First-principles data

HSE06 gives the P 2p3/2 level in potassium phosphide K2P3 in Fddd a VBM-referenced binding energy (BE) of 128.95 eV.
HSE06 predicts that the O 1s level in 3R-silver gallate has a VBM-referenced binding energy (BE) of 527.87 eV.
r2SCAN predicts that the Al 2p level in scandium aluminum oxide Sc3AlO6 in R-3 (reference: aluminium, in space group 225) has a VBM-referenced binding energy (BE) of 71.40 eV, a binding energy shift ΔEB of -1.30 eV, an initial-state contribution to the core-level shift of -3.43 eV and a core-hole screening contribution to the binding energy shift of 2.13 eV.
HSE06 predicts that the Zn 2p3/2 core level of ZnBe2Se3 in Cc has a VBM-referenced binding energy (BE) of 1018.22 eV.
r2SCAN predicts that the Nb 3d level in orthorhombic barium metaniobate in C2221 (reference: niobium, in space group 229) has a VBM-referenced binding energy (BE) of 204.49 eV, a binding energy shift ΔEB of 2.19 eV, an initial-state contribution to the core-level shift of 0.42 eV and a core-hole screening contribution to the binding energy shift of 1.77 eV.
r2SCAN+U gives the Bi 4f7/2 level in mullite-type Bi2Fe4O9 a VBM-referenced binding energy (BE) of 157.18 eV.
HSE06 predicts that the Cd 3d5/2 level in Cd4TeSe3 in P-43m has a VBM-referenced binding energy (BE) of 401.88 eV.
r2SCAN gives the Ba 3d level in NASICON-type BaZr4(PO4)6 (reference: barium, in space group 229) a VBM-referenced binding energy (BE) of 778.64 eV, a binding energy shift ΔEB of -1.86 eV, an initial-state contribution to the core-level shift of -4.38 eV and a core-hole screening contribution to the binding energy shift of 2.51 eV.